alpha-SnO (P4/nmm) by optB86b-vdW → formation enthalpy -1.41 eV per atom; vs expt.: formation enthalpy = -1.48 eV/atom (single crystal, 298 K)
tetragonal SrC2 (I4/mmm) by LAK → formation enthalpy -0.12 eV per atom; vs expt.: formation enthalpy = -0.292 eV/atom (tetragonal, 298 K)